Relaxed structures from a DFT study of Sc on Si's site at the Si core of the basal 90° Shockley partial in SiC (P63mc)

They can include metastable forms and reference structures, such as a clean host or a free molecule. Learned potentials proposed many of the starting structures, and made any amorphous part.

The defect in the dipole's cell (C448ScSi447, charge +2, net moment 1 μB), relaxed in r2SCAN:
896
Lattice="19.5527 -20.1928 -1.5565 17.7566 20.1928 1.5522 0 0 12.3107" pbc="T T T"
Si 8.972 -2.385 -0.185
C 8.887 -5.502 -0.063
Si 30.36 -2.098 -0.065
C 17.576 -17.961 -0.015
Si 19.373 -17.34 -0.009
C 19.455 -15.449 -0.011
Si 15.952 -14.775 -0.012
Si 21.246 -14.826 -0.011
C 15.977 -12.892 -0.012
C 21.283 -12.924 -0.013
Si 14.213 -12.262 -0.013
Si 19.513 -12.288 -0.012
Si 24.852 -12.317 -0.019
C 14.205 -10.393 -0.014
C 19.518 -10.397 -0.011
C 24.862 -10.404 -0.013
Si 12.429 -9.781 -0.016
Si 17.741 -9.764 -0.011
Si 23.079 -9.767 -0.011
Si 28.43 -9.767 -0.015
C 12.409 -7.911 -0.02
C 17.717 -7.873 -0.009
C 23.067 -7.856 -0.007
C 28.435 -7.831 -0.008
Si 8.88 -7.349 -0.036
Si 14.169 -7.278 -0.012
Si 19.484 -7.246 -0.008
Si 24.846 -7.22 -0.008
Si 30.222 -7.198 -0.008
C 14.127 -5.402 -0.007
C 19.432 -5.355 -0.004
C 24.813 -5.308 -0.004
C 30.236 -5.253 -0.006
Si 10.641 -4.884 -0.019
Si 5.405 -4.812 -0.022
Si 15.871 -4.747 -0.004
Si 21.193 -4.717 -0.005
Si 26.594 -4.661 0.007
Si 32.071 -4.688 -0.007
C 10.651 -3.054 -0.007
C 5.486 -2.927 -0.019
C 15.773 -2.857 0.005
C 21.086 -2.819 -0.005
C 32.14 -2.782 -0.008
C 26.522 -2.738 0.027
Si 13.987 -2.253 0.006
Si 3.786 -2.239 0.011
Si 19.264 -2.205 0.001
Si 24.647 -2.161 0.005
C 13.789 -0.365 0.03
C 19.073 -0.318 0.005
C 24.409 -0.267 0.013
C 36 -0.302 -0.006
C 4.051 -0.347 0.071
Si 5.932 0.242 0.123
Si 11.993 0.23 0.073
Si 9.406 0.204 1.203
C 8.069 -3.027 1.363
C 8.97 2.095 1.414
C 20.23 -17.981 1.532
C 22.12 -15.468 1.529
C 16.809 -15.427 1.526
Si 23.921 -14.855 1.522
Si 18.589 -14.805 1.528
C 13.329 -12.87 1.526
C 18.624 -12.911 1.527
C 23.952 -12.944 1.522
Si 16.86 -12.275 1.527
Si 22.178 -12.301 1.526
C 11.549 -10.403 1.524
C 16.859 -10.394 1.528
C 22.187 -10.401 1.528
C 27.537 -10.411 1.523
Si 9.772 -9.8 1.52
Si 15.084 -9.769 1.526
Si 20.405 -9.767 1.529
Si 25.757 -9.765 1.526
C 9.762 -7.939 1.509
C 15.06 -7.889 1.526
C 20.385 -7.867 1.531
C 25.755 -7.838 1.531
Si 11.527 -7.319 1.525
Si 16.821 -7.255 1.53
Si 22.159 -7.239 1.532
Si 27.54 -7.195 1.534
C 6.253 -5.456 1.515
C 11.506 -5.46 1.53
C 16.769 -5.371 1.534
C 22.11 -5.341 1.535
C 27.532 -5.258 1.544
Si 8.026 -4.875 1.457
Si 13.239 -4.784 1.531
Si 18.522 -4.729 1.535
Si 23.88 -4.7 1.537
Si 29.335 -4.605 1.535
C 2.883 -2.872 1.541
C 13.167 -2.894 1.544
C 18.413 -2.836 1.539
C 23.775 -2.797 1.539
C 29.343 -2.584 1.537
Si 6.37 -2.358 1.526
Si 11.394 -2.309 1.528
Si 16.609 -2.217 1.545
Si 21.935 -2.192 1.539
Si 33.106 -2.172 1.527
C 21.728 -0.305 1.536
C 33.349 -0.277 1.504
Si 19.91 0.324 1.542
Si 35.163 0.342 1.525
C 19.745 2.215 1.545
Si 5.184 2.794 1.544
Si 10.756 2.756 1.516
Si 16.16 2.821 1.548
Si 21.485 2.86 1.545
Si 31.866 2.93 1.544
C 5.249 4.694 1.536
C 10.691 4.659 1.532
C 16.074 4.711 1.544
C 21.409 4.74 1.545
C 31.943 4.811 1.54
Si 7.058 5.304 1.509
Si 12.472 5.315 1.54
Si 17.842 5.354 1.544
Si 23.157 5.394 1.547
Si 28.441 5.475 1.542
C 7.077 7.226 1.527
C 12.445 7.227 1.541
C 17.801 7.248 1.543
C 23.126 7.271 1.543
C 28.429 7.331 1.538
Si 10.655 7.851 1.538
Si 16.014 7.869 1.543
Si 21.345 7.883 1.543
Si 26.654 7.924 1.541
C 10.656 9.773 1.543
C 16.006 9.764 1.544
C 21.33 9.76 1.541
C 26.644 9.779 1.535
Si 14.228 10.401 1.543
Si 19.558 10.394 1.543
Si 24.866 10.386 1.538
C 14.247 12.31 1.546
C 19.57 12.285 1.544
C 24.864 12.251 1.534
Si 16.037 12.929 1.546
Si 21.345 12.898 1.541
C 16.088 14.826 1.548
C 21.385 14.779 1.542
Si 17.887 15.449 1.549
Si 27.416 -2.115 1.574
C 11.157 -0.42 1.594
C 1.34 -0.318 1.55
C 16.401 -0.332 1.562
Si 3.151 0.301 1.567
Si 14.574 0.285 1.586
Sc 29.661 0.28 1.614
Si 25.19 0.418 1.565
C 3.352 2.192 1.551
C 14.39 2.178 1.552
C 25.002 2.281 1.555
C 30.116 2.405 1.554
Si 26.697 2.995 1.587
C 26.682 4.839 1.552
C 17.995 17.347 1.555
Si 16.248 17.995 1.552
C 27.165 -0.187 1.652
C 6.743 -0.523 1.759
C 8.276 -0.526 2.471
Si 8.806 -2.356 2.906
Si 8.88 -7.336 3.044
C 8.875 -5.478 3.019
Si 10.615 -4.828 3.05
Si 7.944 2.717 2.972
C 7.956 4.64 3.027
C 17.576 -17.962 3.065
Si 19.371 -17.339 3.069
C 19.453 -15.449 3.067
Si 15.951 -14.78 3.064
Si 21.244 -14.825 3.066
C 15.975 -12.897 3.065
C 21.281 -12.924 3.065
Si 14.211 -12.266 3.066
Si 19.512 -12.289 3.067
Si 24.854 -12.319 3.058
C 14.206 -10.398 3.066
C 19.517 -10.398 3.068
C 24.864 -10.405 3.064
Si 12.432 -9.786 3.062
Si 17.74 -9.765 3.068
Si 23.079 -9.768 3.067
Si 28.43 -9.766 3.063
C 12.416 -7.921 3.058
C 17.716 -7.874 3.069
C 23.067 -7.856 3.07
C 28.435 -7.83 3.072
Si 14.171 -7.278 3.063
Si 19.483 -7.246 3.071
Si 24.846 -7.22 3.072
Si 30.223 -7.198 3.067
C 14.131 -5.403 3.066
C 19.429 -5.356 3.074
C 24.811 -5.309 3.076
C 30.239 -5.256 3.071
Si 5.406 -4.818 3.064
Si 15.871 -4.745 3.073
Si 21.191 -4.719 3.075
Si 26.592 -4.656 3.088
Si 32.081 -4.701 3.069
C 5.492 -2.941 3.073
C 10.573 -2.934 3.058
C 15.771 -2.852 3.082
C 21.08 -2.823 3.078
C 32.168 -2.81 3.069
C 26.514 -2.734 3.104
Si 3.781 -2.249 3.08
Si 13.978 -2.246 3.088
Si 19.26 -2.204 3.079
Si 24.638 -2.167 3.082
Si 30.404 -2.121 3.116
C 3.969 -0.351 3.11
C 13.704 -0.364 3.143
C 19.062 -0.318 3.076
C 24.381 -0.279 3.069
C 35.997 -0.301 3.074
Si 5.765 0.239 3.147
Si 0.505 0.321 3.092
Si 17.254 0.31 3.088
Si 22.543 0.347 3.073
Si 32.579 0.379 3.054
C 6.069 2.129 3.068
C 11.667 2.121 3.088
C 17.081 2.203 3.084
C 22.38 2.234 3.082
C 32.712 2.265 3.075
C 27.544 2.416 3.134
Si 2.49 2.829 3.093
Si 13.458 2.782 3.092
Si 18.834 2.841 3.081
Si 24.103 2.898 3.097
Si 34.491 2.88 3.077
Si 29.302 3.031 3.071
C 13.381 4.681 3.082
C 18.75 4.726 3.081
C 24.051 4.772 3.086
C 29.303 4.876 3.088
Si 9.761 5.276 3.066
Si 15.16 5.334 3.084
Si 20.506 5.37 3.081
Si 25.792 5.445 3.092
Si 31.078 5.455 3.076
C 9.759 7.207 3.075
C 15.124 7.239 3.082
C 20.468 7.257 3.081
C 25.775 7.307 3.081
Si 7.978 7.857 3.07
Si 13.334 7.86 3.082
Si 18.685 7.876 3.081
Si 23.997 7.903 3.08
Si 29.314 7.932 3.079
C 13.33 9.769 3.083
C 18.673 9.763 3.081
C 23.984 9.767 3.077
Si 11.55 10.418 3.081
Si 16.898 10.398 3.082
Si 22.211 10.389 3.079
C 16.916 12.297 3.084
C 22.215 12.268 3.079
C 11.561 12.351 3.085
Si 13.363 12.949 3.083
Si 18.698 12.916 3.083
Si 23.988 12.87 3.072
C 18.748 14.807 3.086
C 13.402 14.851 3.083
Si 20.535 15.426 3.084
Si 15.216 15.467 3.087
C 15.314 17.369 3.088
Si 18.907 17.978 3.094
C 30.886 -0.318 3.171
Si 11.823 0.221 3.189
Si 27.702 0.595 3.361
Si 8.339 0.213 4.294
C 8.055 -3.006 4.496
Si 30.016 0.532 4.48
C 8.798 2.081 4.503
C 20.229 -17.979 4.607
C 22.119 -15.467 4.604
C 16.803 -15.433 4.603
Si 23.921 -14.854 4.597
Si 18.586 -14.808 4.605
C 13.323 -12.883 4.603
C 18.621 -12.914 4.605
C 23.952 -12.943 4.597
Si 16.857 -12.278 4.605
Si 22.178 -12.301 4.603
C 11.55 -10.402 4.601
C 16.858 -10.397 4.606
C 22.187 -10.4 4.606
C 27.537 -10.414 4.599
Si 9.772 -9.801 4.595
Si 15.084 -9.768 4.604
Si 20.406 -9.766 4.607
Si 25.757 -9.766 4.604
C 9.764 -7.941 4.582
C 15.06 -7.887 4.604
C 20.386 -7.866 4.609
C 25.754 -7.84 4.61
Si 11.526 -7.316 4.588
Si 16.82 -7.254 4.608
Si 22.16 -7.236 4.61
Si 27.536 -7.197 4.615
C 6.254 -5.462 4.597
C 11.505 -5.454 4.582
C 16.768 -5.37 4.612
C 22.113 -5.337 4.615
C 27.523 -5.26 4.626
Si 8.017 -4.866 4.556
Si 13.245 -4.794 4.605
Si 18.521 -4.729 4.614
Si 23.884 -4.694 4.618
Si 29.323 -4.62 4.614
C 2.885 -2.866 4.621
C 13.181 -2.915 4.616
C 18.412 -2.835 4.619
C 23.783 -2.791 4.626
C 29.314 -2.648 4.616
Si 11.414 -2.362 4.628
Si 6.374 -2.299 4.609
Si 16.61 -2.217 4.621
Si 21.932 -2.187 4.618
Si 33.122 -2.173 4.603
C 1.353 -0.318 4.642
C 16.415 -0.331 4.628
C 21.693 -0.303 4.6
C 33.374 -0.279 4.609
Si 14.6 0.288 4.643
Si 19.891 0.324 4.613
Si 35.171 0.341 4.619
Si 25.103 0.378 4.639
C 3.366 2.186 4.635
C 14.405 2.181 4.625
C 19.733 2.216 4.619
C 24.973 2.273 4.64
C 30.114 2.37 4.613
Si 10.687 2.683 4.6
Si 5.204 2.779 4.628
Si 16.168 2.824 4.623
Si 21.472 2.862 4.618
Si 31.89 2.936 4.61
C 10.658 4.619 4.611
C 5.256 4.684 4.616
C 16.079 4.713 4.621
C 21.404 4.743 4.618
C 26.667 4.844 4.64
C 31.933 4.805 4.615
Si 7.065 5.29 4.588
Si 12.455 5.294 4.618
Si 17.845 5.355 4.621
Si 23.148 5.406 4.617
Si 28.43 5.47 4.626
C 7.08 7.219 4.604
C 12.437 7.216 4.619
C 17.803 7.249 4.621
C 23.122 7.28 4.616
C 28.426 7.329 4.622
Si 10.653 7.851 4.615
Si 16.016 7.869 4.62
Si 21.343 7.887 4.619
Si 26.652 7.923 4.62
C 10.655 9.774 4.618
C 16.007 9.765 4.621
C 21.329 9.762 4.619
C 26.642 9.778 4.611
Si 14.229 10.403 4.62
Si 19.557 10.394 4.62
Si 24.866 10.388 4.614
C 14.247 12.313 4.622
C 19.569 12.284 4.622
C 24.864 12.255 4.61
Si 16.038 12.929 4.622
Si 21.344 12.897 4.619
C 16.088 14.825 4.624
C 21.384 14.778 4.621
Si 17.888 15.45 4.626
C 17.996 17.349 4.632
Si 16.248 17.994 4.629
Si 27.379 -2.089 4.665
C 6.592 -0.404 4.689
Si 3.178 0.296 4.668
Si 26.67 2.997 4.667
C 11.027 -0.532 4.838
C 26.912 -0.231 4.796
C 9.484 -0.553 5.514
Si 8.972 -2.385 5.971
C 17.573 -17.964 6.139
Si 19.373 -17.341 6.145
C 19.453 -15.45 6.144
Si 15.944 -14.788 6.141
Si 21.245 -14.826 6.144
C 15.97 -12.902 6.143
C 21.282 -12.925 6.143
Si 14.208 -12.266 6.14
Si 19.512 -12.289 6.143
Si 24.852 -12.318 6.136
C 14.204 -10.396 6.141
C 19.518 -10.398 6.145
C 24.862 -10.405 6.142
Si 12.43 -9.78 6.139
Si 17.741 -9.765 6.144
Si 23.08 -9.765 6.145
Si 28.431 -9.771 6.139
C 12.41 -7.91 6.135
C 17.716 -7.873 6.146
C 23.07 -7.852 6.148
C 28.437 -7.84 6.146
Si 8.88 -7.349 6.119
Si 14.169 -7.277 6.143
Si 19.484 -7.245 6.148
Si 24.85 -7.215 6.15
Si 30.229 -7.215 6.137
C 8.887 -5.502 6.092
C 14.128 -5.402 6.148
C 30.251 -5.294 6.133
Si 10.641 -4.884 6.137
Si 5.405 -4.812 6.134
Si 32.074 -4.695 6.141
C 10.651 -3.054 6.148
C 5.486 -2.927 6.137
C 32.15 -2.783 6.134
Si 30.365 -2.124 6.127
C 24.24 -0.277 6.133
C 30.62 -0.226 6.078
Si 22.488 0.346 6.145
Si 32.505 0.377 6.113
C 11.694 2.122 6.144
C 32.694 2.258 6.148
Si 7.955 2.72 6.091
C 7.96 4.643 6.126
Si 9.761 5.28 6.145
Si 7.978 7.857 6.146
C 19.43 -5.354 6.152
C 24.82 -5.298 6.158
Si 15.871 -4.746 6.152
Si 21.191 -4.716 6.154
Si 26.606 -4.64 6.182
C 15.775 -2.855 6.161
C 21.078 -2.818 6.158
C 26.553 -2.693 6.233
Si 13.988 -2.252 6.161
Si 3.786 -2.239 6.166
Si 19.259 -2.202 6.159
Si 24.631 -2.139 6.179
C 13.791 -0.365 6.187
C 4.051 -0.347 6.227
C 19.062 -0.315 6.164
C 36.003 -0.304 6.156
Si 11.994 0.23 6.229
Si 0.499 0.323 6.171
Si 17.245 0.311 6.173
C 6.1 2.138 6.184
C 17.078 2.203 6.166
C 22.355 2.239 6.156
C 27.516 2.367 6.209
Si 2.487 2.832 6.168
Si 13.471 2.794 6.155
Si 18.832 2.839 6.162
Si 24.065 2.936 6.154
Si 34.486 2.873 6.153
Si 29.267 2.966 6.165
C 13.387 4.688 6.157
C 18.749 4.726 6.161
C 24.035 4.799 6.154
C 29.295 4.828 6.161
Si 15.164 5.337 6.158
Si 20.506 5.37 6.16
Si 31.067 5.436 6.154
Si 25.781 5.457 6.169
C 9.76 7.209 6.152
C 15.126 7.24 6.159
C 20.469 7.257 6.159
C 25.771 7.316 6.16
Si 13.335 7.858 6.156
Si 18.685 7.876 6.16
Si 23.993 7.905 6.158
Si 29.313 7.934 6.156
C 13.332 9.767 6.158
C 18.672 9.763 6.16
C 23.982 9.769 6.154
Si 11.552 10.414 6.156
Si 16.898 10.398 6.16
Si 22.209 10.39 6.157
C 11.566 12.341 6.156
C 16.915 12.298 6.162
C 22.214 12.268 6.157
Si 13.365 12.946 6.162
Si 18.697 12.917 6.161
Si 23.988 12.867 6.152
C 13.407 14.849 6.164
C 18.748 14.808 6.163
Si 20.536 15.429 6.163
Si 15.219 15.464 6.164
C 15.324 17.364 6.167
Si 18.908 17.978 6.175
Si 5.932 0.242 6.279
Si 27.169 0.559 6.494
Si 9.407 0.204 7.358
C 8.069 -3.027 7.518
Si 8.026 -4.875 7.612
Si 29.924 0.414 7.64
Si 25.08 0.538 7.573
C 8.971 2.095 7.569
C 20.228 -17.981 7.688
C 22.119 -15.469 7.684
C 16.806 -15.43 7.68
Si 23.921 -14.856 7.677
Si 18.588 -14.806 7.681
C 13.326 -12.875 7.68
C 18.622 -12.912 7.682
C 23.952 -12.944 7.677
Si 16.858 -12.277 7.68
Si 22.178 -12.301 7.681
C 11.549 -10.402 7.678
C 16.858 -10.396 7.681
C 22.188 -10.4 7.683
C 27.538 -10.415 7.678
Si 9.772 -9.799 7.676
Si 15.084 -9.77 7.68
Si 20.406 -9.766 7.684
Si 25.757 -9.767 7.681
C 9.763 -7.938 7.665
C 15.06 -7.889 7.681
C 20.386 -7.866 7.686
C 25.757 -7.842 7.686
Si 11.527 -7.319 7.68
Si 16.821 -7.255 7.685
Si 22.16 -7.235 7.687
Si 27.543 -7.206 7.687
C 6.253 -5.456 7.67
C 11.506 -5.46 7.685
C 16.769 -5.37 7.69
C 22.112 -5.337 7.692
C 27.548 -5.279 7.696
Si 13.239 -4.783 7.686
Si 18.521 -4.728 7.692
Si 23.882 -4.692 7.694
Si 29.374 -4.673 7.685
C 2.882 -2.872 7.697
C 13.167 -2.893 7.699
C 18.412 -2.834 7.699
C 23.772 -2.792 7.702
C 29.44 -2.77 7.682
Si 6.37 -2.358 7.682
Si 11.394 -2.309 7.683
Si 16.608 -2.216 7.703
Si 21.932 -2.185 7.699
Si 33.104 -2.18 7.681
Si 27.649 -2.122 7.733
C 11.157 -0.419 7.75
C 1.34 -0.318 7.708
C 16.403 -0.33 7.723
C 21.706 -0.299 7.704
C 33.328 -0.282 7.661
Si 3.152 0.301 7.724
Si 14.575 0.286 7.744
Si 19.899 0.326 7.707
Si 35.158 0.341 7.684
C 3.352 2.192 7.707
C 14.39 2.178 7.709
C 19.736 2.217 7.703
C 30.085 2.296 7.694
C 24.918 2.386 7.705
Si 5.184 2.794 7.7
Si 10.756 2.757 7.672
Si 16.161 2.821 7.705
Si 21.474 2.864 7.7
Si 31.865 2.907 7.688
Si 26.656 3.02 7.721
C 5.249 4.694 7.691
C 10.691 4.659 7.687
C 16.075 4.711 7.7
C 21.405 4.744 7.701
C 31.922 4.785 7.693
C 26.668 4.86 7.715
Si 7.058 5.303 7.664
Si 12.473 5.314 7.696
Si 17.844 5.353 7.7
Si 23.148 5.406 7.703
Si 28.43 5.475 7.692
C 7.077 7.226 7.682
C 12.446 7.226 7.696
C 17.803 7.248 7.699
C 23.122 7.281 7.699
C 28.428 7.331 7.693
Si 10.656 7.85 7.693
Si 16.015 7.868 7.699
Si 21.342 7.887 7.699
Si 26.652 7.927 7.696
C 10.658 9.772 7.696
C 16.006 9.764 7.699
C 21.328 9.763 7.697
C 26.643 9.782 7.69
Si 14.228 10.401 7.699
Si 19.557 10.395 7.698
Si 24.865 10.386 7.693
C 14.246 12.31 7.701
C 19.569 12.285 7.699
C 24.863 12.251 7.689
Si 16.037 12.928 7.701
Si 21.344 12.898 7.697
C 16.087 14.825 7.704
C 21.385 14.78 7.698
Si 17.887 15.448 7.704
C 17.996 17.346 7.711
Si 16.249 17.993 7.707
C 28.166 -0.252 7.813
C 6.744 -0.523 7.914
C 8.276 -0.526 8.627
Si 8.806 -2.356 9.061
C 30.753 -0.249 9.139
Si 7.944 2.717 9.127
C 17.571 -17.961 9.219
Si 19.369 -17.339 9.224
C 19.452 -15.448 9.221
Si 15.957 -14.774 9.22
Si 21.243 -14.825 9.221
C 15.977 -12.893 9.221
C 21.281 -12.923 9.22
Si 14.212 -12.265 9.22
Si 19.512 -12.288 9.221
Si 24.854 -12.32 9.214
C 14.206 -10.397 9.219
C 19.518 -10.397 9.222
C 24.864 -10.406 9.219
Si 12.432 -9.786 9.217
Si 17.74 -9.765 9.221
Si 23.081 -9.766 9.222
Si 28.431 -9.771 9.219
C 12.416 -7.921 9.214
C 17.716 -7.873 9.223
C 23.071 -7.853 9.225
C 28.437 -7.84 9.227
Si 8.88 -7.336 9.199
Si 14.171 -7.278 9.218
Si 19.484 -7.245 9.225
Si 24.851 -7.216 9.225
Si 30.229 -7.216 9.229
C 8.875 -5.477 9.175
C 14.13 -5.403 9.221
C 19.43 -5.355 9.23
C 24.824 -5.3 9.227
C 30.253 -5.295 9.237
Si 5.406 -4.818 9.22
Si 10.615 -4.828 9.205
Si 15.87 -4.745 9.229
Si 21.192 -4.716 9.231
Si 32.078 -4.7 9.229
Si 26.611 -4.648 9.22
C 5.492 -2.941 9.228
C 10.573 -2.934 9.213
C 15.77 -2.852 9.238
C 21.08 -2.819 9.237
C 32.161 -2.794 9.234
C 26.568 -2.705 9.212
Si 3.781 -2.249 9.236
Si 13.978 -2.246 9.244
Si 19.262 -2.203 9.239
Si 24.678 -2.14 9.204
Si 30.388 -2.134 9.215
C 19.071 -0.317 9.246
C 35.989 -0.301 9.231
C 24.435 -0.247 9.177
Si 0.502 0.321 9.249
Si 22.566 0.358 9.219
Si 32.557 0.38 9.214
C 6.069 2.129 9.223
C 11.667 2.121 9.243
C 17.083 2.203 9.244
C 22.37 2.241 9.242
C 32.705 2.263 9.225
Si 2.489 2.829 9.248
Si 13.458 2.782 9.248
Si 18.836 2.841 9.242
Si 34.492 2.878 9.229
Si 29.293 3.019 9.22
C 7.956 4.64 9.182
C 13.382 4.681 9.237
C 18.751 4.726 9.24
C 29.302 4.859 9.227
Si 9.761 5.277 9.221
Si 15.161 5.334 9.239
Si 20.507 5.371 9.241
Si 31.077 5.45 9.23
Si 25.783 5.462 9.248
C 9.759 7.207 9.231
C 15.125 7.238 9.238
C 20.469 7.257 9.239
C 25.772 7.318 9.239
Si 7.978 7.856 9.225
Si 13.335 7.858 9.238
Si 18.685 7.876 9.238
Si 23.993 7.906 9.239
Si 29.314 7.934 9.231
C 13.332 9.767 9.238
C 18.672 9.763 9.237
C 23.982 9.769 9.234
Si 11.553 10.414 9.236
Si 16.897 10.398 9.238
Si 22.209 10.391 9.235
C 11.564 12.341 9.239
C 16.914 12.298 9.24
C 22.214 12.269 9.235
Si 13.362 12.948 9.239
Si 18.697 12.917 9.239
Si 23.987 12.87 9.228
C 18.747 14.807 9.242
C 13.401 14.854 9.24
Si 20.535 15.426 9.24
Si 15.216 15.466 9.242
C 15.314 17.369 9.244
C 3.97 -0.351 9.266
C 13.704 -0.364 9.299
Si 5.766 0.239 9.302
Si 11.823 0.221 9.345
Si 17.258 0.311 9.252
C 27.535 2.388 9.261
Si 24.075 2.937 9.251
C 24.04 4.8 9.253
Si 18.906 17.978 9.251
Si 27.812 0.587 9.41
Si 8.339 0.213 10.449
Si 30.07 0.562 10.643
C 9.764 -7.941 10.738
Si 11.526 -7.317 10.744
C 11.505 -5.454 10.738
Si 8.018 -4.866 10.711
C 8.055 -3.006 10.652
C 29.318 -2.654 10.745
C 8.798 2.081 10.659
Si 7.065 5.29 10.744
C 20.227 -17.979 10.762
Si 22.039 -17.361 10.766
C 22.119 -15.467 10.759
C 16.808 -15.427 10.759
Si 23.92 -14.854 10.752
Si 18.589 -14.806 10.761
C 13.327 -12.873 10.759
C 18.624 -12.912 10.76
C 23.952 -12.943 10.753
Si 16.861 -12.273 10.761
Si 22.178 -12.301 10.758
C 11.55 -10.402 10.756
C 16.859 -10.393 10.76
C 22.187 -10.4 10.76
C 27.537 -10.413 10.755
Si 9.773 -9.801 10.751
Si 15.084 -9.767 10.759
Si 20.406 -9.765 10.761
Si 25.757 -9.766 10.758
C 15.06 -7.886 10.759
C 20.388 -7.864 10.764
C 25.754 -7.841 10.764
Si 16.82 -7.255 10.763
Si 22.162 -7.234 10.764
Si 27.537 -7.2 10.763
C 6.254 -5.462 10.752
C 16.768 -5.37 10.767
C 22.118 -5.334 10.767
C 27.525 -5.264 10.77
Si 13.245 -4.795 10.76
Si 18.521 -4.729 10.769
Si 23.891 -4.688 10.763
Si 29.327 -4.626 10.758
C 2.885 -2.866 10.776
C 13.181 -2.916 10.771
C 18.411 -2.836 10.775
C 23.803 -2.776 10.757
Si 11.413 -2.362 10.783
Si 6.374 -2.299 10.764
Si 16.61 -2.218 10.777
Si 21.95 -2.187 10.767
Si 33.112 -2.169 10.769
Si 27.403 -2.129 10.788
C 6.593 -0.404 10.844
C 1.353 -0.318 10.796
C 16.414 -0.332 10.785
C 21.757 -0.299 10.771
C 33.343 -0.273 10.764
C 26.98 -0.25 10.814
Si 3.178 0.296 10.822
Si 14.6 0.287 10.8
Si 19.92 0.326 10.778
Si 35.158 0.344 10.772
Si 25.15 0.406 10.753
C 3.366 2.186 10.79
C 14.406 2.18 10.781
C 19.743 2.215 10.782
C 24.989 2.284 10.777
C 30.135 2.396 10.755
Si 10.686 2.683 10.756
Si 5.204 2.779 10.783
Si 16.168 2.824 10.78
Si 21.481 2.86 10.783
Si 26.68 3.01 10.784
Si 31.908 2.953 10.767
C 10.658 4.619 10.767
C 5.256 4.684 10.771
C 16.079 4.713 10.777
C 21.407 4.742 10.782
C 26.674 4.848 10.784
C 31.94 4.816 10.769
Si 12.455 5.294 10.773
Si 17.845 5.355 10.778
Si 23.151 5.406 10.788
Si 28.436 5.474 10.773
C 7.08 7.218 10.76
C 12.437 7.215 10.774
C 17.803 7.249 10.777
C 23.122 7.28 10.781
C 28.429 7.331 10.77
Si 10.654 7.851 10.771
Si 16.015 7.869 10.776
Si 21.343 7.887 10.778
Si 26.653 7.926 10.775
C 10.657 9.773 10.775
C 16.006 9.765 10.777
C 21.329 9.762 10.775
C 26.643 9.78 10.768
Si 14.228 10.403 10.777
Si 19.557 10.394 10.776
Si 24.867 10.388 10.771
C 14.245 12.314 10.779
C 19.568 12.284 10.777
C 24.864 12.256 10.766
Si 16.037 12.93 10.779
Si 21.344 12.897 10.775
C 16.086 14.827 10.781
C 21.384 14.778 10.776
Si 17.886 15.45 10.782
C 17.993 17.35 10.788
Si 16.244 17.995 10.786
C 11.026 -0.533 10.993
C 9.483 -0.554 11.669
C 30.679 -0.263 12.118
Si 7.955 2.721 12.247
Si 0.497 0.323 12.322
Si 17.249 0.31 12.326
Si 22.566 0.349 12.321
Si 32.496 0.396 12.296
Si 27.517 0.592 12.331
C 6.099 2.138 12.339
C 11.694 2.122 12.299
C 17.08 2.202 12.322
C 22.388 2.234 12.32
C 32.697 2.273 12.308
C 27.551 2.393 12.327
Si 13.47 2.794 12.311
Si 18.836 2.838 12.319
Si 24.109 2.901 12.322
Si 34.487 2.879 12.312
Si 29.328 3.001 12.334
C 7.959 4.643 12.282
C 13.386 4.688 12.313
C 18.75 4.725 12.317
C 24.054 4.773 12.321
C 29.304 4.855 12.304
Si 9.761 5.28 12.301
Si 15.163 5.338 12.314
Si 20.507 5.369 12.318
Si 25.792 5.449 12.325
Si 31.08 5.45 12.315
C 9.76 7.209 12.308
C 15.125 7.24 12.314
C 20.468 7.256 12.316
C 25.775 7.309 12.315
Si 7.978 7.856 12.302
Si 13.334 7.859 12.312
Si 18.685 7.876 12.316
Si 23.997 7.904 12.316
Si 29.315 7.934 12.31
C 13.331 9.768 12.314
C 18.672 9.763 12.315
C 23.984 9.767 12.311
Si 11.552 10.414 12.317
Si 16.898 10.398 12.316
Si 22.21 10.389 12.313
C 11.565 12.342 12.324
C 16.915 12.298 12.317
C 22.215 12.268 12.312
Si 13.364 12.948 12.321
Si 18.697 12.917 12.316
Si 23.988 12.867 12.307
C 18.748 14.808 12.319
C 13.404 14.853 12.325
Si 20.536 15.429 12.318
Si 15.217 15.467 12.322
C 15.316 17.369 12.326
Si 18.908 17.979 12.33
